crystal	space group	case	functional	remark	highest zone-center phonon [cm-1]
orthorhombic InPS₃	#71	-	PET-OMAD-S (machine-learned potential)	without LO-TO splitting	624
tetragonal LuCoIrGe₂	#119	biaxially strained by +0.75% in the (001) plane	DFT-PBEsol	without LO-TO splitting	306
tetragonal KRbO	#129	-	DFT-r2SCAN	without LO-TO splitting	351
monoclinic Cd₂Zn₂Se₃Te	#6	+6.75% shear, axes [001] and [010]	DFT-PBEsol	without LO-TO splitting	210